Computed values

| Formula | Space group | System | Method | Result | lab value |
|---|---|---|---|---|---|
| InCrBr7 | #2 | - | r2SCAN+U+rVV10 | density ρ 3.91 g/cm3; energy relative to the most stable decomposition products 76 meV/atom | - |
| rock-salt HfN | Fm-3m | - | r2SCAN | density ρ 13.80 g/cm3; energy relative to the most stable decomposition products 39 meV/atom; cohesive energy per atom 7.45 eV/atom; DOS at EF 0.30 per eV per atom | density = 13.8 g/cm³, cohesive energy = 8.03 eV per atom (NaCl type) |
| La2SiO4 | #2 | - | r2SCAN | density ρ 5.39 g/cm3; energy relative to the most stable decomposition products 98 meV/atom; cohesive energy per atom 6.71 eV/atom | - |
| Ba2Co2O5 | #62 | - | r2SCAN+U | density ρ 5.97 g/cm3 | - |
| CuCrTiO4 | #8 | - | r2SCAN+U | density ρ 4.95 g/cm3; energy relative to the most stable decomposition products 47 meV/atom | - |
| V2S3 | C2/c | - | r2SCAN | density ρ 3.83 g/cm3; energy relative to the most stable decomposition products 27 meV/atom; cohesive energy per atom 4.84 eV/atom; DOS at EF 0.39 per eV per atom | V2S3 (phase not stated): density = 4.7 g/cm³ (specific gravity) |
| Sr2GaCrPO3 | #129 | - | r2SCAN | density ρ 5.17 g/cm3; energy relative to the most stable decomposition products 76 meV/atom; cohesive energy per atom 4.84 eV/atom; DOS at EF 0.19 per eV per atom | - |
| MgCoS2 | #11 | - | r2SCAN+rVV10 | density ρ 3.71 g/cm3; energy relative to the most stable decomposition products 87 meV/atom; cohesive energy per atom 4.25 eV/atom; DOS at EF 0.25 per eV per atom | - |
| Co3Pd4B3 | #186 | - | r2SCAN | density ρ 9.60 g/cm3; cohesive energy per atom 5.02 eV/atom; DOS at EF 0.326 per eV per atom | - |
| Ni18O17(OH)2 | R-3m | - | r2SCAN+U+rVV10 | density ρ 6.56 g/cm3; energy relative to the most stable decomposition products 5 meV/atom | - |
| PbTiO4 | #13 | - | r2SCAN+rVV10 | density ρ 7.42 g/cm3; energy relative to the most stable decomposition products 34 meV/atom; cohesive energy per atom 5.41 eV/atom | - |
| Sc6ReAs2 | #189 | - | r2SCAN | density ρ 5.47 g/cm3; energy relative to the most stable decomposition products -10 meV/atom; cohesive energy per atom 4.95 eV/atom; DOS at EF 0.68 per eV per atom | - |
| ordered Sc2.5In0.5N2 | #194 | non-spin-polarized | r2SCAN | density ρ 4.83 g/cm3; cohesive energy per atom 6.03 eV/atom; DOS at EF 0.189 per eV per atom | - |
| ZnAl2SnO6 | #8 | non-spin-polarized | r2SCAN+rVV10 | density ρ 5.44 g/cm3; cohesive energy per atom 5.55 eV/atom | - |
| BiAl2O5 | #11 | - | r2SCAN+rVV10 | density ρ 6.48 g/cm3; energy relative to the most stable decomposition products 64 meV/atom; cohesive energy per atom 5.52 eV/atom | - |
| MoGe | #129 | non-spin-polarized | r2SCAN+rVV10 | density ρ 9.33 g/cm3; cohesive energy per atom 5.15 eV/atom; DOS at EF 0.237 per eV per atom | - |
| Ba2NiSeO6 | P63mc | - | r2SCAN+U | density ρ 6.38 g/cm3; energy relative to the most stable decomposition products 40 meV/atom | - |
| TiO(NO3)2 | #11 | - | r2SCAN+rVV10 | density ρ 2.60 g/cm3; energy relative to the most stable decomposition products 20 meV/atom; cohesive energy per atom 4.62 eV/atom | - |
| VO2 | P4/nmm | - | r2SCAN+U | density ρ 4.32 g/cm3; energy relative to the most stable decomposition products 125 meV/atom | VO2 (P21/c): density = 4.65 g/cm³ (specific gravity) |
| LiVMoO6 | #8 | - | r2SCAN+rVV10 | density ρ 4.05 g/cm3; energy relative to the most stable decomposition products 9 meV/atom; cohesive energy per atom 5.64 eV/atom | - |
| CsSb | #19 | - | r2SCAN+rVV10 | density ρ 4.57 g/cm3; energy relative to the most stable decomposition products -36 meV/atom; cohesive energy per atom 2.41 eV/atom | density = 4.58 g/cm³ (X-ray) |
| zinc-blende InAs | F-43m | - | r2SCAN | density ρ 5.53 g/cm3; energy relative to the most stable decomposition products -308 meV/atom | density = 5672 kg/m³, or 5.672 g/cm³ (cubic -43m) |
| MgBeSe2 | P-421m | - | r2SCAN+rVV10 | density ρ 4.23 g/cm3; energy relative to the most stable decomposition products 40 meV/atom; cohesive energy per atom 3.94 eV/atom | - |
| Ti2MoN4 | #176 | - | r2SCAN | density ρ 5.65 g/cm3; cohesive energy per atom 6.16 eV/atom | - |